Calculated properties

With PBE, we obtain for NaLiMn2O4 (space group No. 25) (remark: doubtful: it includes the strain energy of another functional's geometry) an E_f of -1.84 eV/atom.
Calculations on sinoite (Si2N2O) with PBE yield an E_f of -1.54 eV/atom. Measurements on it find a formation enthalpy of -887.5 kJ/mol (sinoite, 298.15 K).
With SevenNet-l3i5 (machine-learned potential), we obtain for NbZr2O6 (space group No. 139) an E_f of -2.91 eV/atom.
Calculations on MoCo2Al (space group Fm-3m) with PW91 (remark: doubtful) yield an E_f of -0.20 eV/atom.